Simulation summary

Task: estimate the harmonic transition-state theory on r²SCAN+rVV10//rev-vdW-DF2 result for the reaction CH3OH* → CH3O* + H* on Ru(0001) precovered with 2.5 acac per nm² (1.59 nm² cell, acac: acetylacetonate) (remark: the same calculation in rev-vdW-DF2 missed its lab check on clean surfaces' barriers; any barrier to entering the layer is left out).
Answer: base-10 logarithm of the reaction probability per incident gas molecule at 300 °C, if not blocked by the layer -0.4